Calculated properties

1. 2H-BaCoO3, neutral vacancy on the barium sublattice, 30-atom simulation cell: r2SCAN meta-GGA density of states within about 0.4 eV of the Fermi level 0.324 states/eV per atom, spin polarisation near the Fermi level -96.61 %, net spin moment of the cell 8 μB, largest spin moment on one atom 0.967 μB